formula  symmetry  method  magnetization M [μB per atom]
Sr₄Ta₃O₁₀  I4/mmm  r²SCAN  0.00
Cu₂ZnGeSeS₃  Cm  r²SCAN  0.00
ZrZn2Ge  P4/mmm  r²SCAN  0.00
ScZr₂Te₄  C2/m  r²SCAN  0.00